Calculated properties

The recoil ejection of H2O from the surface of initially bare amorphous HfO$_2$, then with 5.0 HBr per nm² added (kick along the outward normal to the group H2O as a whole, which has 1 O-Hf bond to the surface and whose O lies 3.60 Å below the highest atom, 1.19 nm² cell at 0 K, one trajectory after a recoil of 4.162 eV) was studied in r2SCAN molecular dynamics (remark: may be off, as the trajectory didn't conserve energy well; a learned potential made the glass), where its perpendicular kinetic energy E$_⊥$ of H$_2$O at 8.03 fs equals 3.69 eV, its perpendicular kinetic energy E$_⊥$ of H$_2$O at 17.26 fs equals 2.38 eV, its perpendicular kinetic energy E$_⊥$ of H$_2$O at 28.34 fs equals 1.19 eV, its perpendicular kinetic energy E$_⊥$ of H$_2$O at 46.98 fs equals 0.22 eV, its perpendicular kinetic energy E$_⊥$ of H$_2$O at 93.32 fs equals 0.28 eV and its perpendicular kinetic energy E$_⊥$ of H$_2$O at 120.32 fs equals 0.34 eV.

Within PW6B95-D3(BJ)//ωB97X-D3(BJ), a ligand-transfer intermediate in the gas-phase reaction ScBr$_3$ + SiH$_2$Cl$_2$ → ScHBr$_2$ + SiHBrCl$_2$ (singlet, with both the old and the new bonds) (remark: not checked against measurements) is found to have an enthalpy relative to the separated reactants at 298 K of 35.0 kJ mol⁻¹.

Within r²SCAN, an O atom (neighbours Zn at 1.92 Å (which has 4 O), Zn at 1.96 Å (4 O), Zn at 2.08 Å (3 O), In at 2.16 Å (6 O); 2.92 Å from the defect) at an O vacancy holding one H (charge -1; as H on metal; the missing O was bonded to 1 In, 1 Ga and 2 Zn; nearest metals Ga at 1.5 Å, Zn at 1.9 Å, In at 2.0 Å, Zn at 2.7 Å and Zn at 2.8 Å) in amorphous indium gallium zinc oxide with an atomic ratio of In:Ga:Zn = 5:1:6 (remark: such values missed their lab check; a learned potential made the glass; it may ionize in a larger cell; metals trap two of the electrons, and in HSE06 such forms are almost never as stable as charge +1) is found to have a C_Q (e²qQ/h) of ¹⁷O of -1.93 MHz and a η$_Q$ of 0.73.

Dissolved Cu in dinickel silicide (Ni$_2$Si) in Pnma, #62 (rich limits set by the pure elements or spontaneous vacancies, ignoring other compounds) was studied in r²SCAN (remark: not checked against measurements), where its Q$_{int}$ (equilibrium, Ni-rich, from the most stable site) equals 4.35 eV and its Q$_{int}$ (equilibrium, Si-rich, from the most stable site) equals 4.20 eV.

Within r2SCAN+rVV10, hexafluoroacetylacetone (enol) adsorbed on bare wurtzite ZnO(10-10) (coverage 0.75 per nm², intact) (remark: not checked against measurements; at best metastable, as a reacted form is lower in r2SCAN+rVV10) is found to have a ΔE$_{ads}$ (negative means binding) of -2.02 eV.

a single interstitial Ni atom in a-Ta$_3$N$_5$ (charge +2, Fermi level at mid-gap, mean over cells' lowest sites) was studied in HSE06 on r2SCAN geometries (remark: not checked against measurements; a learned potential made the glass), where its insertion energy relative to an isolated Ni atom equals -4.82 eV.

Within GGA-PBEsol, a cluster of 5 Re atoms on the clean β-Mo$_2$N(001) surface (lowest flat-lying form) is found to have a shortest Re-Re bond length in the cluster of 2.39 Å, a d$_{min}$(N_surf) of 1.97 Å, a net Bader charge of the cluster of -0.68 e, a μ$_{spin}$(cluster), Hirshfeld of 0.0 μ_B and a metal–support adhesion energy of the whole cluster, with the free cluster held in its adsorbed shape (positive if bound) of 18.30 eV.

The point defect Ag$_\text{Li}$ in ferroelectric lithium metaniobate in R3c, #161 was studied in HSE06 (remark: a less sure level; less sure for a partly filled d or f shell; a charge may not be stable; the host's gap is unsure), where its donor level (1+/0) above E$_v$ equals 1.76 eV and its donor level (1+/0) below E$_c$ equals 3.37 eV.

Within ωB97M-V/C-PCM//B3LYP-D4, the S(O)$_2$(OH)(OOH) + Ge(OH)$_2$(GeH$_3$)$_2$ reaction yielding H$_2$SO$_4$ + Ge(OH)$_2$(GeH$_3$)(OGeH$_3$) in water (undissociated molecules at 1 mol/L in pure water, no explicit solvent) (remark: checked against only a few measurements) is found to have a Gibbs free energy of reaction at 25 °C of -395.3 kJ mol⁻¹.

free-standing wz-AlN(0001) (bulk space group P6_3mc, thickness of 7 cation layers) (2×2 cell, with 3 × (OH⁻ added on the positive face and H⁺ added on the negative face), doped with 1 La for Al per 33 Å² cell, dopants in the outermost cation layer at the polarization's negative face) was studied in one-shot HSE06 on r2SCAN+rVV10 orbitals and geometries (remark: not checked against measurements; includes a lasting rearrangement of the host), where its solution energy (taking up rock-salt LaN and giving off wurtzite AlN) equals 1.559 eV per La.

Within RPBE on r2SCAN geometries, Nb on Re's site in Re in P63/mmc (remark: not checked against measurements) is found to have a heat of solution of Nb from bulk niobium of 0.61 eV.

Within one-shot HSE06 on r2SCAN+rVV10 orbitals and geometries, a free-standing (10-10) film of 6 cation layers cut from wurtzite (P63mc) AlN (3×2 cell, bare, doped with 1 Y for Al per 92 Å² cell, dopants in the outermost cation layer) (remark: not checked against measurements) is found to have a solution energy (taking up rock-salt YN and giving off wurtzite AlN) of -0.185 eV per Y.